{"formula": "FePO4-II(010) surface", "case": "outermost layer a half layer of Fe, subsurface 2 O", "xc": "r2SCAN+U", "displacement of surface iron atoms away from the middle of the slab [Å]": -1.49}
{"formula": "Ti2In5", "sg": "P4/mbm", "case": "(110) surface, ending in TiIn2 over 2 In", "xc": "DFT-r2SCAN", "displacement of surface indium atoms away from the middle of the slab [Å]": 0.21, "displacement of surface titanium atoms away from the middle of the slab [Å]": -0.16}